Simulation summary

LaMnPO in P4/nmm, tetragonal by DFT-r2SCAN => crystallographic density D_x 5.49 g cm⁻³, decomposition energy ΔE_d (compound minus competing phases) -162 meV/atom, cohesive energy per atom 5.58 eV atom⁻¹
MnUO4 in Imma by r2SCAN+U => crystallographic density D_x 7.57 g cm⁻³, decomposition energy ΔE_d (compound minus competing phases) 14 meV/atom; vs observed: density = 7.54 g/cm³ (X-ray density)
K2ZnO2 (potassium zinc oxide) in Ibam, orthorhombic by DFT-PBE => crystallographic density D_x 3.32 g cm⁻³, decomposition energy ΔE_d (compound minus competing phases) 23 meV/atom, cohesive energy per atom 3.12 eV atom⁻¹; vs observed: density = 3.36 g/cm³ (single crystal, directly measured, not X-ray)
RbAgGe2S5 in P222_1, orthorhombic by DFT-r2SCAN => crystallographic density D_x 3.78 g cm⁻³, decomposition energy ΔE_d (compound minus competing phases) 40 meV/atom, cohesive energy per atom 3.49 eV atom⁻¹
Cs2NaWBr6 (cesium sodium tungsten bromide) in Fm-3m, cubic by r2SCAN+U => crystallographic density D_x 4.68 g cm⁻³, decomposition energy ΔE_d (compound minus competing phases) -21 meV/atom
Sr2CdGe (strontium cadmium germanide) in Fm-3m, cubic by DFT-r2SCAN => crystallographic density D_x 4.98 g cm⁻³, decomposition energy ΔE_d (compound minus competing phases) 64 meV/atom, cohesive energy per atom 2.64 eV atom⁻¹, density of states at the Fermi energy 0.09 per eV per atom
MnNi3H (manganese nickel hydride) in Pm-3m, cubic by DFT-r2SCAN => crystallographic density D_x 8.20 g cm⁻³, decomposition energy ΔE_d (compound minus competing phases) 6 meV/atom, cohesive energy per atom 4.06 eV atom⁻¹, density of states at the Fermi energy 0.64 per eV per atom
Na3AgC4 (sodium silver carbide) in R-3m, rhombohedral by DFT-r2SCAN => crystallographic density D_x 2.50 g cm⁻³, decomposition energy ΔE_d (compound minus competing phases) 313 meV/atom, cohesive energy per atom 4.27 eV atom⁻¹